Calculated properties

## Co in Fm-3m, A step (close-packed, with a square microfacet) on the (111) surface, unreconstructed, one layer high, from the vicinal (335) surface with terraces 7.8 Å wide
RPBE on rescaled PBEsol geometries results
remark: the same calculation in r2SCAN+rVV10 missed its lab check
step energy per repeat unit along the edge: 422 meV
step formation energy β per unit length: 168.0 meV/Å